| formula | space group | case | theory | remark | result |
|---|---|---|---|---|---|
| layer of adsorbed CH3O on silicon-terminated NiSi2 (111) | - | supercell area of 1.15 nm² | RPBE//rev-vdW-DF2 | not checked against measurements; the surface itself rearranges; may be far too high, as forms that rebuild the surface were set aside | average formation energy per adsorbate at a coverage of 11.3 nm⁻², relative to gas-phase CH4, H2O and H2 1.50 eV |
| adsorbed SiH on Mo(110) | - | - | rev-vdW-DF2 | - | shortest Si–Mo bond length between adsorbate and surface 2.46 Å; d_Si–H of the adsorbed species 1.50 Å |
| trigonal Al3Pt2 | P-3m1 | aluminum vacancy, 2-fold Wyckoff position with site symmetry 3m. | r2SCAN + dilute-defect thermodynamics | this method missed its lab check on diffusion in compounds | apparent defect formation energy at 300 °C, stoichiometric composition 2.16 eV; effective formation energy at 300 °C with 0.2 at.% excess Al 2.90 eV; effective formation energy at 300 °C with 0.2 at.% excess Pt 1.17 eV |
| Si-doped monoclinic Hf0.5Zr0.5O2 (P21/c) with 9.38% of cation sites substituted | - | fully relaxed, single Zr15Hf14Si3O64 SQS | DFT-LDA | not checked against measurements; the monoclinic phase is strongly distorted | short lattice constant of the pseudocubic cell 5.039 Å; intermediate edge length of the pseudocubic cell 5.046 Å; longest pseudocubic lattice parameter 5.287 Å |
| hexagonal PRuTi | P-62m | cell and coordinates from the r²SCAN meta-GGA | r2SCAN + spin-orbit coupling | - | vF (Fermi-surface average) 2.16 ×10⁵ m/s |
| AbA–BcB–AbA–BaB stacking configuration of 4-layer WS2 | - | atomic planes listed from the bottom, A/B/C for anions and a/b/c for cations | DFT-LDA | not checked against measurements | out-of-plane distance between the interfacial atomic planes of layers 1 and 2 from the bottom 2.936 Å; out-of-plane distance between the interfacial atomic planes of layers 2 and 3 from the bottom 2.941 Å; out-of-plane distance between the interfacial atomic planes of layers 3 and 4 from the bottom 2.944 Å |
| reaction Ti(N(CH3)2)2(NH)* → Ti(N(CH3)2)2N* + H* on N/Ti-terminated TiN(100) | - | - | rev-vdW-DF2 | - | transition-state N–H bond length for the bond being broken 1.37 Å; rigid-slab imaginary frequency at the first-order saddle point, given as a positive number 1422 cm^-1; net charge on the adsorbate at the saddle point (Bader partitioning) -0.33 e; ΔZPE‡ (forward) -0.08 eV |
| HBr adsorbed on bare Ti(0001) | - | coverage 0.84 per nm², intact | r2SCAN+rVV10 | this method missed its lab check; the slab's magnetism is unchecked; the slab's magnetism is probably much exaggerated; at best metastable, as a reacted form is lower in r2SCAN+rVV10 | ΔE_ads (negative means binding) -0.35 eV |
| gas-phase reaction RuO4 + Si(NH2)(OSiH3)3 → RuO3(NHSi(OSiH3)3)(OH) | - | second reactant: a molecular model of an amino group on oxide; surface modeled: silicon oxynitride | PBE0-D3(BJ)//ωB97X-D3(BJ) | not checked against measurements; spin-contaminated; part of the path wasn't followed, so the barrier may be higher | ΔH‡ (298 K, singlet path, vs. separated reactants) 115.8 kJ mol⁻¹ |
| abstraction SiHCl3(g) + O(g) → SiCl3(g) + OH(g) | - | - | transition-state theory with Eckart tunneling on CCSD(T)//ωB97X-D3(BJ) | this method's rates of abstraction were about tenfold off measurements | log10(k∞/cm³ molecule⁻¹ s⁻¹) at 100 °C -14.5; log10(k∞/cm³ molecule⁻¹ s⁻¹) at 200 °C -13.8; log10(k∞/cm³ molecule⁻¹ s⁻¹) at 300 °C -13.3; log10(k∞/cm³ molecule⁻¹ s⁻¹) at 400 °C -13.0 |
| a-InGaZnO4 | - | O atom (bonded to 1 In, 1 Ga and 2 Zn; 3.68 Å from the defect) at an O vacancy (charge +2; the missing O was bonded to 2 In and 1 Zn; nearest metals Zn at 2.0 Å, In at 2.1 Å, In at 2.3 Å, Zn at 2.7 Å and Zn at 3.1 Å) | r²SCAN | not checked against measurements; a learned potential made the glass; without the cell's charged background, about 0.2 eV higher per unit of positive charge; with the core hole its sign may differ | O 1s BE shift (initial state only) vs. mean O BE of the defect-free film 0.30 eV; initial-state O 1s core-level binding energy shift relative to the same atom in the defect-free structure -0.27 eV |
| SiOCH model surface of methylated a-SiO2 (2.8 Si-CH3/nm², 1.4 OH/nm²) | - | reaction OH* + iPrOH → OiPr* + H2O (iPrOH = isopropanol), surface cell area 1.45 nm² | rev-vdW-DF2//r2SCAN+rVV10 | r2SCAN+rVV10 missed its lab check on barriers; one patch of a glass that a learned potential made; the slab may have a lower form | energy barrier with respect to the adsorbed state 1.33 eV; transition-state energy relative to the separated reactants 0.54 eV |
| cubic CSi | F-43m | Cu_i at the (111) ESF, charge state +1 | PBEsol on r2SCAN geometries | not checked against measurements | ΔE_seg (most stable site in or adjacent to the polar fault vs. the side where the guest is lower in energy, < 0 if bound) 0.149 eV |
| the reaction CH3CH(CH3)OH* → CH3CH(CH3)O* + H* on W(110) | - | - | rev-vdW-DF2 | not checked against measurements | ΔE of reaction with adsorbates at infinite separation -1.53 eV |
| third transition state in the aqueous cleavage of the Si-H bond of SiH(SiH3)2-H (a cluster model of silicon) by OH⁻ | - | 3 further explicit waters, etchant at 1 mol/L, associative path; at this point: H transfer | B3LYP-D4/C-PCM | - | length of the Si–H bond to the leaving group 3.367 Å; absolute value of the imaginary frequency 663 cm^-1 |
| a shorted capacitor of wurtzite Zn0.67Mg0.33O (0001) between N-ended TiN(111) electrodes | - | 8 cation planes thick, ordered alloy with zigzag chains of the rarer cation, rock-salt TiN strained to fit the film, abrupt single-domain model, planes counted from the interface that the polarization points away from | r2SCAN+rVV10 | not checked against measurements; the electrode is strained by up to 6.1%; an electrode reconstructed | plane-resolved DOS at E = EF in cation plane no. 7 0.00065 per eV per cation; plane-resolved DOS at E = EF in cation plane no. 8 0.0042 per eV per cation |
| Si | - | complex formed by gold at a substitutional site and nitrogen at a substitutional site, charge -1, spin 1/2, about Cs symmetry, nucleus: Si with 3 Si at 2.31 to 2.35 Å and 1 Au at 2.38 Å, 2.38 Å from the atom with the most spin, mean of 2 alike | r2SCAN on HSE06 geometries | - | site spin magnetisation (Voronoi-cell integration) 0.181 electrons |
| hydroxylated m-ZrO2(-111) with 4.5 × 10¹⁴ bridging OH/cm² | - | reaction O-H* + Hf(MeCp)2Me(OMe) → O-Hf(MeCp)2(OMe)* + CH4 (Hf(MeCp)2Me(OMe) = methoxo(methyl)bis(methylcyclopentadienyl)hafnium), 10 Pa gas pressure, 1.33 nm² cell | transition-state theory on HSE06-D3(BJ)//r2SCAN+rVV10 | r2SCAN+rVV10 missed its lab check on sticking probabilities; includes a rearrangement of the surface; other bonds change too; with estimated vibrations | log10[k(250 °C)/s⁻¹] for the adsorbed precursor state reacting 7.9 |
| Sn vacancy in free-standing puckered monolayer SnSe | - | - | rev-vdW-DF2 | such values missed their lab check | transition level ε(0/-2) measured from the VBM 0.22 eV; transition level ε(0/-2) measured down from the CBM 0.79 eV; position of the 0/-2 defect transition level relative to E_vac -4.31 eV |
| CCCCC* → CCC* + C2* on Si-terminated PtSi(011) (b < a < c) | - | - | RPBE//rev-vdW-DF2 | not checked against measurements; the surface itself rearranges | ΔE of reaction with adsorbates at infinite separation 1.58 eV |
| yttrium replacing zirconium paired with a vacancy of oxygen at the 180-degree domain wall on (100) in polar orthorhombic (Pca21) ZrO2 | - | with the tetragonal pattern reversed and the polar layers in register, charge +1, defect at (0, 0, 0) and (0.25, -0.25, -0.25) of the non-polar parent's cell, 3-fold O site, one defect per 51 Å² of wall, wall moving with oxygen crossing the cation plane | HSE06 on r2SCAN+rVV10 geometries | not checked against measurements; the wall slides freely from some places; a well on the path isn't counted; uncorrected for its images' field, which can attract the wall | largest overall uphill energy for the domain wall to get past the defect, easier of the two directions 1.102 eV; maximum cumulative energy rise as the domain wall passes the defect, harder direction 1.260 eV |
| Hf-doped β-Ga2O3 (C2/m, 8.33% of Ga sites substituted, 3.2×10²¹ cm⁻³) | - | r2SCAN cell dimensions of the dopant-free crystal, periodic neutral dopants on 6-coordinate sites with O ligands, spin-orbit effects excluded | HSE06 on r2SCAN geometries | not checked against measurements | Fermi level position above the CBM (pristine host, same electron density, compensating jellium) 2.039 eV |
| an adlayer of SiH3 on Co/Si-terminated CoSi2(110) | - | 1.21 nm² cell | rev-vdW-DF2 | - | work function for an areal density of 6.6 adsorbates per nm² 4.75 eV; Δq_Bader per adsorbate (mean, negative for electron gain) at 6.6 nm⁻² -0.01 e; work function for an areal density of 7.4 adsorbates per nm² 4.73 eV; Δq_Bader per adsorbate (mean, negative for electron gain) at 7.4 nm⁻² -0.07 e; work function for an areal density of 8.2 adsorbates per nm² 4.75 eV; Δq_Bader per adsorbate (mean, negative for electron gain) at 8.2 nm⁻² -0.08 e |
| solution-phase reaction H2O + SiH2(SiH3)2 → SiH2(OH)(SiH3) + SiH4 (solvent: water) | - | 1 molar in pure water, molecules treated as undissociated, explicit solvent omitted | ωB97M-V/C-PCM//B3LYP-D4 | checked against only a few measurements | change in Gibbs energy on reaction at 25 °C -77.0 kJ mol⁻¹ |
| the reaction Al(N(CH3)2)3* + TaF5* → Al(N(CH3)2)3F* + TaF4* on Al-terminated Al3Ta(110) | - | - | r2SCAN+rVV10//rev-vdW-DF2 | the same calculation in rev-vdW-DF2 missed its lab check; the barrier may be too low, as DFT didn't follow the whole path | activation energy relative to the separately adsorbed reactants 0.86 eV |
| V_O near the interfaces of SiO2 on the two polar faces of 4H-SiC | - | depth 2.6 Å in a-SiO2 from interface 1, on Si-face 4H-SiC (0001), site with 2 Si bonds | HSE | one site in one model; a metastable level; the carrier is trapped on other atoms nearby; this method missed its lab check | +1/0 CTL referenced to the 4H-SiC VBM 0.14 eV; +1/0 transition level below the CBM of 4H-SiC 3.00 eV; defect level (+1/0) above EV of a-SiO2 2.42 eV; EC − Et (+1/0, a-SiO2) 5.05 eV |
| ZrO2 in the antipolar Pbca phase with Ge substituting on 3.12% of cation sites and uncompensated V_O on 3.12% of O sites | - | fully relaxed, single Zr31GeO62 SQS | HSE06 on r2SCAN+rVV10 geometries | not checked against measurements | calculated Eg (counting any defect levels) 2.0 eV |
| gallium-doped ZrO2, monoclinic P21/c polymorph, 6.25% cation-site substitution, 1.56% of O sites vacant as compensation | - | Zr30Ga2O63 SQS supercell, one configuration, matched to the polar phase's (111) plane at +2% biaxial strain, own lowest-energy orientation | DFT-LDA | not checked against measurements; functionals disagree widely | average clamped static dielectric constant 21.6; out-of-plane static dielectric constant (constant strain, long axis ~55° and twofold axis ~55° from the film normal, normal inside the obtuse angle) 21.9; lowest eigenvalue of the clamped static dielectric tensor 20.1; intermediate principal clamped static permittivity ε^S 21.6; greatest principal value of the static relative permittivity tensor at zero strain change 23.0 |
| clean Ru(0001) | - | band of the symmetric C-H stretch of CH2 bonded to C and S (one mode per cell) at the reacting site after the step EtSH → SEt* + H* (EtSH dissociates at a bond to H), 1.0 nm² surface cell | rev-vdW-DF2 | such values missed their lab check in r2SCAN+rVV10; the product may have lower forms | harmonic wavenumber 2957 cm^-1 |
| O vacancy in the interfacial region of orthorhombic Hf0.5Zr0.5O2(100) on amorphous SiO2 | - | depth 3.0 Å into o-Hf0.5Zr0.5O2 measured from interface 2, 2 Hf + 1 Zr coordination | HSE | one site in one model; not converged with the cell's size; this method missed its lab check | effective U for charge state +1 0.36 eV |
| gas-phase reaction Hf(N(CH3)2)3Cp + Si(OH)(NH2)3 → Hf(OSi(NH2)3)(N(CH3)2)3 + CpH | - | second reactant: a molecular model of a silanol on nitride; surface modeled: silicon nitride | ωB97M-V//ωB97X-D3(BJ) | another of the model's groups binds in the highest saddle, which may lie too low | Eckart tunnelling factor κ at 100 °C for the highest TS 3.3; Eckart tunnelling factor κ at 200 °C for the highest TS 2.1; Eckart tunnelling factor κ at 300 °C for the highest TS 1.7; Eckart tunnelling factor κ at 400 °C for the highest TS 1.5 |
| bare, unpassivated (110) RuAl | - | Nb atom (in Cl3Nb; bonded to 3 Cl, and to 2 Ru and 2 Al of the surface) of reacted NbCl5 (split into Cl3Nb (on Al and Ru) and 2 × Cl (on Al and Ru)), coverage 1.00 × 10¹⁴ cm⁻² | r2SCAN+rVV10 | other products may be lower | minimum bond distance r_min(Nb–Cl) 2.31 Å; Nb-Cl bond length (max) 2.41 Å; shortest Nb(adsorbate)–Ru(surface) bond length 2.33 Å; maximum bond length r_max(Nb–Ru_surf) 2.78 Å; shortest Nb(adsorbate)–Al(surface) bond length 2.97 Å; maximum bond length r_max(Nb–Al_surf) 3.24 Å |